Simulation summary

## otherwise H-covered Si(001)-2×1 with rebonded SB steps, reaction AsH3(g) → AsH2* + H* (dissociative adsorption) at the two atoms of the upper terrace's last dimer (bare Si and bare Si), 4.73 nm² cell
transition-state theory on HSE06-D3(BJ)//r2SCAN+rVV10 with a CCSD(T) cluster correction results
remark: r2SCAN+rVV10 missed its lab check on barriers
log10 of the rate constant of crossing the barrier in s⁻¹ (from the adsorbed state, 800 °C): 10.2
log10 of the rate constant of crossing the barrier in s⁻¹ (from the adsorbed state, 1000 °C): 10.6

## InP(100)-(2×2), ending in P dimers with one H each, etch step *In + *PH + HF(g) + H2O(g) → *In-F + *PH-H + H2O(g) (HF splitting its H-F bond over In and PH, with H2O as the proton's relay), in-plane supercell area: 1.39 nm2
transition-state theory on ωB97M-V//r2SCAN+rVV10 results
remark: not checked against measurements
log10 of the rate constant of crossing the barrier in s⁻¹ (from the adsorbed state, 25 °C): -4.2
log10 of the rate constant of crossing the barrier in s⁻¹ (from the adsorbed state, 250 °C): 2.5
log10 of the rate constant of crossing the barrier in s⁻¹ (from the adsorbed state, 600 °C): 6.1

## alpha-cristobalite SiO2 (101) surface, single silanol coverage 4.9 /nm², reaction O-Mo(NMe2)3* → O-Mo(NMe2)(NMeCH2)* + HNMe2 (hydrogen transfer between ligands; following O-H* + Mo(NMe2)4 → O-Mo(NMe2)3* + HNMe2; the grafted Mo is bonded to one O of the surface), 1.63 nm² simulation cell
transition-state theory on RPBE//r2SCAN+rVV10 results
remark: not checked against measurements; a spin crossing wasn't calculated
log10 of the rate constant of crossing the barrier in s⁻¹ (100 °C): -12.9
log10 of the rate constant of crossing the barrier in s⁻¹ (200 °C): -7.6
log10 of the rate constant of crossing the barrier in s⁻¹ (300 °C): -4.1
log10 of the rate constant of crossing the barrier in s⁻¹ (400 °C): -1.7

## GaAs(110), with one OH on each top Ga and one H on each top As, etch step *Ga + *OH + HBr(g) → *Ga-Br + H2O(g) (HBr turning OH into H2O), in-plane supercell area: 1.35 nm2
transition-state theory on HSE06-D3(BJ)//r2SCAN+rVV10 results
remark: not checked against measurements; a higher saddle may lie on the way; the saddle covers only a later part of the step; the surface is metastable, as it has a lower form
log10 of the rate constant of crossing the barrier in s⁻¹ (from the start of the path, 25 °C): 10.6
log10 of the rate constant of crossing the barrier in s⁻¹ (from the start of the path, 250 °C): 11.2
log10 of the rate constant of crossing the barrier in s⁻¹ (from the start of the path, 600 °C): 11.6

## pristine W(110) surface, reaction BH3 → BH2* + H* (dissociative adsorption), 1.13 nm² simulation cell
transition-state theory on r2SCAN+rVV10 results
remark: this method missed its lab check on barriers
log10 of the rate constant of crossing the barrier in s⁻¹ (from the adsorbed state, 100 °C): 9.8
log10 of the rate constant of crossing the barrier in s⁻¹ (from the adsorbed state, 200 °C): 10.7
log10 of the rate constant of crossing the barrier in s⁻¹ (from the adsorbed state, 300 °C): 11.2
log10 of the rate constant of crossing the barrier in s⁻¹ (from the adsorbed state, 400 °C): 11.6

## otherwise H-covered Si(110), reaction F* + H* → HF(g) (recombinative desorption) at two bonded surface atoms (Si-F and Ge-H), 1.25 nm² cell
transition-state theory on RPBE//r2SCAN+rVV10 results
remark: r2SCAN+rVV10 missed its lab check on barriers; the products lie above the transition state
log10 of the rate constant of crossing the barrier in s⁻¹ (400 °C): -5.8
log10 of the rate constant of crossing the barrier in s⁻¹ (600 °C): -1.4
log10 of the rate constant of crossing the barrier in s⁻¹ (800 °C): 1.4
log10 of the rate constant of crossing the barrier in s⁻¹ (1000 °C): 3.3

## H/Ge(110) surface, H-covered everywhere but the reaction site, reaction Cl* + H* → HCl(g) (recombinative desorption) at two bonded surface atoms (Ge-Cl and Sn-H), 1.36 nm² simulation cell
transition-state theory on HSE06-D3(BJ)//r2SCAN+rVV10 with a ωB97M-V cluster correction results
remark: r2SCAN+rVV10 missed its lab check on barriers
log10 of the rate constant of crossing the barrier in s⁻¹ (300 °C): -4.6
log10 of the rate constant of crossing the barrier in s⁻¹ (400 °C): -2.0
log10 of the rate constant of crossing the barrier in s⁻¹ (500 °C): 0.0

## am-HfO2 with 6.7 F per nm² of surface, etch step *HfF5 + *O + HF(g) + H2O(g) → *HfF5-F + *O-H + H2O(g) (HF splitting its H-F bond over HfF5 and O, with H2O as the proton's relay), at a site where one Hf atom starts bonded to F at 1.89, F at 2.06, F at 2.09, F at 2.15, F at 2.16, O at 1.96 Å, 1.19 nm² cell
transition-state theory on rev-vdW-DF2//r2SCAN+rVV10 results
remark: not checked against measurements; a barrierless path may exist; a higher saddle may lie on the way; a lower path may exist; one patch of a glass that a learned potential made; one site of one small amorphous model; the products lie above the transition state; the saddle may be that of another motion; the surface is metastable, as it has a lower form
log10 of the rate constant of crossing the barrier in s⁻¹ (from the adsorbed state, 25 °C): -0.2
log10 of the rate constant of crossing the barrier in s⁻¹ (from the adsorbed state, 250 °C): 5.7
log10 of the rate constant of crossing the barrier in s⁻¹ (from the adsorbed state, 600 °C): 8.9

## clean wurtzite ZnO(10-10) surface, ligand transfer O* + NbF5 → O-NbF4* + F*, which hands F to a top Zn atom (originally bonded to 3 O), in-plane supercell area: 1.34 nm2
transition-state theory on ωB97M-V//r2SCAN+rVV10 results
remark: not checked against measurements; a higher saddle may lie on the way
log10 of the rate constant of crossing the barrier in s⁻¹ (from the adsorbed state, 150 °C): 6.1
log10 of the rate constant of crossing the barrier in s⁻¹ (from the adsorbed state, 250 °C): 7.5
log10 of the rate constant of crossing the barrier in s⁻¹ (from the adsorbed state, 350 °C): 8.4

## otherwise bare Ge(001)-2×1 with one P atom paired with the first atom in its dimer, reaction H* + H* → H2(g) (recombinative desorption) at neighbouring atoms of two dimers in one row (Ge-H and Ge-H), 2.56 nm² simulation cell
transition-state theory on HSE06-D3(BJ)//r2SCAN+rVV10 results
remark: r2SCAN+rVV10 missed its lab check on barriers
log10 of the rate constant of crossing the barrier in s⁻¹ (300 °C): -1.1
log10 of the rate constant of crossing the barrier in s⁻¹ (400 °C): 1.1
log10 of the rate constant of crossing the barrier in s⁻¹ (500 °C): 2.7

## Nb(110) at a terrace loading of 0.8 Cl/nm², etch step *Nb + *Cl → NbCl(g) (the Nb is an adatom, and takes Cl from the terrace), in-plane supercell area: 1.23 nm2
transition-state theory on rev-vdW-DF2//r2SCAN+rVV10 results
remark: not checked against measurements; its electronic state is in doubt; the products lie above the transition state; the saddle may be that of another motion
log10 of the rate constant of crossing the barrier in s⁻¹ (25 °C): 5.6
log10 of the rate constant of crossing the barrier in s⁻¹ (250 °C): 8.6
log10 of the rate constant of crossing the barrier in s⁻¹ (600 °C): 10.2

## otherwise clean AlAs(110), reaction C2H5* → H* + C2H4(g) (β-hydride elimination; the group's β H atom goes to a surface As atom that is bonded to its site) at two bonded surface atoms (Al-C2H5 and bare As), 1.36 nm² cell
transition-state theory on HSE06-D3(BJ)//r2SCAN+rVV10 results
remark: not checked against measurements; the products lie above the transition state
log10 of the rate constant of crossing the barrier in s⁻¹ (400 °C): 3.0
log10 of the rate constant of crossing the barrier in s⁻¹ (550 °C): 4.8
log10 of the rate constant of crossing the barrier in s⁻¹ (700 °C): 6.0

## Mo(110) with 0.9 F per nm² on its terrace, etch step *Mo + *F → MoF(g) (the Mo is an adatom, and takes F from the terrace), 1.12 nm² cell
transition-state theory on r2SCAN+rVV10 results
remark: not checked against measurements; a higher saddle may lie on the way; the products lie above the transition state
log10 of the rate constant of crossing the barrier in s⁻¹ (25 °C): 4.5
log10 of the rate constant of crossing the barrier in s⁻¹ (250 °C): 8.2
log10 of the rate constant of crossing the barrier in s⁻¹ (600 °C): 10.1

## H/Si(001)-(2×1), H-covered everywhere but the reaction site, reaction SiHCl3(g) → SiHCl2* + Cl* (dissociative adsorption; SiHCl2 goes to the Si atom and Cl to the Ga atom) at the two atoms of one dimer (bare Si and bare Ga), 2.36 nm² simulation cell
transition-state theory on rev-vdW-DF2//r2SCAN+rVV10 results
remark: r2SCAN+rVV10 missed its lab check on barriers
log10 of the rate constant of crossing the barrier in s⁻¹ (from the adsorbed state, 800 °C): 10.2
log10 of the rate constant of crossing the barrier in s⁻¹ (from the adsorbed state, 1000 °C): 10.5

## bare Ir(111), reaction NMe2* → MeN=CH2* + H* (ligand's decomposition on a metal; following HNMe2 → NMe2* + H), 1.02 nm² cell
transition-state theory on RPBE//r2SCAN+rVV10 results
log10 of the rate constant of crossing the barrier in s⁻¹ (100 °C): 7.4
log10 of the rate constant of crossing the barrier in s⁻¹ (200 °C): 8.5
log10 of the rate constant of crossing the barrier in s⁻¹ (300 °C): 9.2
log10 of the rate constant of crossing the barrier in s⁻¹ (400 °C): 9.8

## H-terminated Si0.75Ge0.25(001)-(2×1) apart from the reaction site, pseudomorphically strained to Si (−1.0%), reaction Cl* + H* → HCl(g) (recombinative desorption) at the two atoms of one dimer (Ge-Cl and Ge-H), 2.36 nm² simulation cell
transition-state theory on ωB97M-V//r2SCAN+rVV10 results
remark: r2SCAN+rVV10 missed its lab check on barriers; one random arrangement of the alloy; the products lie above the transition state
log10 of the rate constant of crossing the barrier in s⁻¹ (400 °C): -1.7
log10 of the rate constant of crossing the barrier in s⁻¹ (600 °C): 1.8
log10 of the rate constant of crossing the barrier in s⁻¹ (800 °C): 3.9
log10 of the rate constant of crossing the barrier in s⁻¹ (1000 °C): 5.4

## hydroxylated anatase TiO2(001), with 4.7 terminal OH per nm², reaction O-H* + ZnEt2 → O-ZnEt* + C2H6 (first ligand exchange), 1.28 nm² cell
transition-state theory on r2SCAN+rVV10 results
remark: this method missed its lab check on barriers
log10 of the rate constant of crossing the barrier in s⁻¹ (from the adsorbed state, 100 °C): 9.9
log10 of the rate constant of crossing the barrier in s⁻¹ (from the adsorbed state, 200 °C): 10.4
log10 of the rate constant of crossing the barrier in s⁻¹ (from the adsorbed state, 300 °C): 10.8
log10 of the rate constant of crossing the barrier in s⁻¹ (from the adsorbed state, 400 °C): 11.0

## otherwise clean In0.25Ga0.75N(10-10), reaction H* + H* → H2(g) (recombinative desorption) at two bonded surface atoms (Ga-H and N-H), 1.39 nm² cell
transition-state theory on RPBE//r2SCAN+rVV10 results
remark: r2SCAN+rVV10 missed its lab check on barriers; one random arrangement of the alloy
log10 of the rate constant of crossing the barrier in s⁻¹ (700 °C): 1.8
log10 of the rate constant of crossing the barrier in s⁻¹ (900 °C): 3.8
log10 of the rate constant of crossing the barrier in s⁻¹ (1100 °C): 5.2

## otherwise adsorbate-free Ge(001)-(2×1), reaction GeH2* → GeH* + H* (decomposition of an adsorbed fragment; the group's H moves to a surface Ge atom that is two bonds from its site) bridging the two atoms of one dimer (Ge and Ge), 2.56 nm² simulation cell
transition-state theory on rev-vdW-DF2//r2SCAN+rVV10 results
remark: r2SCAN+rVV10 missed its lab check on barriers
log10 of the rate constant of crossing the barrier in s⁻¹ (300 °C): 7.0
log10 of the rate constant of crossing the barrier in s⁻¹ (400 °C): 8.0
log10 of the rate constant of crossing the barrier in s⁻¹ (500 °C): 8.6

## Ru(0001) at a terrace loading of 4.0 Cl/nm², etch step *RuCl + *Cl → RuCl2(g) (the Ru is an adatom, and takes Cl from the terrace), in-plane supercell area: 1.01 nm2
transition-state theory on RPBE//r2SCAN+rVV10 results
remark: not checked against measurements; a higher saddle may lie on the way; the products lie above the transition state
log10 of the rate constant of crossing the barrier in s⁻¹ (25 °C): 4.5
log10 of the rate constant of crossing the barrier in s⁻¹ (250 °C): 7.9
log10 of the rate constant of crossing the barrier in s⁻¹ (600 °C): 9.7

## stepped 4H-SiC(000-1) surface with bilayer steps, H-terminated except at the reaction site, reaction SiH2Cl* + H* → SiH2* + HCl(g) (elimination from an adsorbed fragment; the group's Cl leaves with the other site's H, and its Si atom bonds to that site) at an atom of a step's edge and the lower terrace's nearest (Si-SiH2Cl and C-H), 2.62 nm² simulation cell
transition-state theory on HSE06-D3(BJ)//r2SCAN+rVV10 results
remark: not checked against measurements
log10 of the rate constant of crossing the barrier in s⁻¹ (1100 °C): 2.8
log10 of the rate constant of crossing the barrier in s⁻¹ (1350 °C): 4.4
log10 of the rate constant of crossing the barrier in s⁻¹ (1600 °C): 5.6

## amorphous Si2N2O surface with 1.7 NH2/nm², 3.4 OH/nm² and 3.4 NH/nm², etch step (*NH)2(*O)Si(OH) + HF(g) + H2O(g) → (*NH)(*O)SiF(OH) + *NH2 + H2O(g) (HF breaking the Si-N back bond, with H2O as the proton's relay), 1.18 nm² slab cell, reaction at the Si with starting bonds of 1.62 and 1.66 Å to O and 1.70 and 1.73 Å to N, of which the 1.73 Å one is cleaved
transition-state theory on HSE06-D3(BJ)//r2SCAN+rVV10 results
remark: r2SCAN+rVV10 missed its lab check on barriers; its edge-sharing tetrahedra may be unusually reactive; one patch of a glass that a learned potential made; one site of one small amorphous model; the surface is metastable, as it has a lower form
log10 of the rate constant of crossing the barrier in s⁻¹ (from the adsorbed state, 25 °C): -7.6
log10 of the rate constant of crossing the barrier in s⁻¹ (from the adsorbed state, 250 °C): 0.4
log10 of the rate constant of crossing the barrier in s⁻¹ (from the adsorbed state, 600 °C): 4.5

## Pt(111) at a terrace loading of 0.9 O/nm², etch step *Pt + *O → PtO(g) (the Pt is an adatom, and takes O from the terrace), in-plane supercell area: 1.07 nm2
transition-state theory on RPBE//r2SCAN+rVV10 results
remark: not checked against measurements; its electronic state is in doubt; the products lie above the transition state
log10 of the rate constant of crossing the barrier in s⁻¹ (25 °C): 5.0
log10 of the rate constant of crossing the barrier in s⁻¹ (250 °C): 8.5
log10 of the rate constant of crossing the barrier in s⁻¹ (600 °C): 10.4

## (111) facet of CaF2, ligand transfer F* + Si(CH3)4 → CH3* + SiF(CH3)3, which hands CH3 to a top Ca atom (originally bonded to 7 F), in-plane supercell area: 1.52 nm2
transition-state theory on rev-vdW-DF2//r2SCAN+rVV10 results
remark: r2SCAN+rVV10 missed its lab check on barriers; a lower path may exist
log10 of the rate constant of crossing the barrier in s⁻¹ (from the adsorbed state, 150 °C): -17.3
log10 of the rate constant of crossing the barrier in s⁻¹ (from the adsorbed state, 250 °C): -11.5
log10 of the rate constant of crossing the barrier in s⁻¹ (from the adsorbed state, 350 °C): -7.5

## β-Si3N4(0001), surface coverage 6.0 NH2 nm⁻² and 6.0 NH nm⁻², reaction N-H* + Ta(NMe2)5 → N-Ta(NMe2)4* + HNMe2 (first ligand exchange), 1.50 nm² simulation cell
transition-state theory on HSE06-D3(BJ)//r2SCAN+rVV10 results
remark: r2SCAN+rVV10 missed its lab check on barriers
log10 of the rate constant of crossing the barrier in s⁻¹ (from the adsorbed state, 100 °C): -8.0
log10 of the rate constant of crossing the barrier in s⁻¹ (from the adsorbed state, 200 °C): -3.7
log10 of the rate constant of crossing the barrier in s⁻¹ (from the adsorbed state, 300 °C): -0.8
log10 of the rate constant of crossing the barrier in s⁻¹ (from the adsorbed state, 400 °C): 1.1

## hydroxylated α-Al2O3(0001) surface (15.3 bridging OH nm⁻²), reaction O-H* + ZnEt2 → O-ZnEt* + C2H6 (first ligand exchange), 1.37 nm² simulation cell
transition-state theory on rev-vdW-DF2//r2SCAN+rVV10 results
remark: r2SCAN+rVV10 missed its lab check on barriers
log10 of the rate constant of crossing the barrier in s⁻¹ (from the adsorbed state, 100 °C): 4.8
log10 of the rate constant of crossing the barrier in s⁻¹ (from the adsorbed state, 200 °C): 6.5
log10 of the rate constant of crossing the barrier in s⁻¹ (from the adsorbed state, 300 °C): 7.6
log10 of the rate constant of crossing the barrier in s⁻¹ (from the adsorbed state, 400 °C): 8.3

## Si(001) 2×1 surface, H-terminated away from the reaction site, with one P atom immediately beneath the site, reaction Cl* + H* → HCl(g) (recombinative desorption) at the two atoms of one dimer (Si-Cl and Si-H), 2.36 nm² simulation cell
transition-state theory on r2SCAN+rVV10 results
remark: this method missed its lab check on barriers
log10 of the rate constant of crossing the barrier in s⁻¹ (400 °C): -1.2
log10 of the rate constant of crossing the barrier in s⁻¹ (600 °C): 2.3
log10 of the rate constant of crossing the barrier in s⁻¹ (800 °C): 4.5
log10 of the rate constant of crossing the barrier in s⁻¹ (1000 °C): 6.0

## α-MoO3 (010), clean surface, ligand transfer O* + BBr3 → O-BBr2* + Br*, which hands Br to a top Mo atom (originally bonded to 6 O), in-plane supercell area: 1.29 nm2
transition-state theory on r2SCAN+rVV10 results
remark: not checked against measurements; a higher saddle may lie on the way; its electronic state is in doubt; the saddle covers only a later part of the step; the slab may be too thin
log10 of the rate constant of crossing the barrier in s⁻¹ (from the adsorbed state, 150 °C): 6.9
log10 of the rate constant of crossing the barrier in s⁻¹ (from the adsorbed state, 250 °C): 7.9
log10 of the rate constant of crossing the barrier in s⁻¹ (from the adsorbed state, 350 °C): 8.7

## sixfold-coordinated site on GaF3(01-12), ligand transfer F* + AlCl(CH3)2 → Cl* + AlF(CH3)2, which hands Cl to a top Ga atom (originally bonded to 6 F), in-plane supercell area: 2.01 nm2
transition-state theory on HSE06-D3(BJ)//r2SCAN+rVV10 results
remark: r2SCAN+rVV10 missed its lab check on barriers; a higher saddle may lie on the way; a lower path may exist; the products lie above the transition state
log10 of the rate constant of crossing the barrier in s⁻¹ (from the start of the path, 150 °C): 0.1
log10 of the rate constant of crossing the barrier in s⁻¹ (from the start of the path, 250 °C): 2.4
log10 of the rate constant of crossing the barrier in s⁻¹ (from the start of the path, 350 °C): 4.0

## GaN(0001)-(2×2) with N_ad atoms on an otherwise H-covered surface, reaction CH3* + H* → CH4(g) (recombinative desorption) at an adatom and the nearest rest atom (N-CH3 and Ga-H), 1.05 nm² simulation cell
transition-state theory on HSE06-D3(BJ)//r2SCAN+rVV10 results
remark: r2SCAN+rVV10 missed its lab check on barriers; a spin crossing wasn't calculated; its electronic state is in doubt
log10 of the rate constant of crossing the barrier in s⁻¹ (700 °C): -4.4
log10 of the rate constant of crossing the barrier in s⁻¹ (900 °C): -0.9
log10 of the rate constant of crossing the barrier in s⁻¹ (1100 °C): 1.6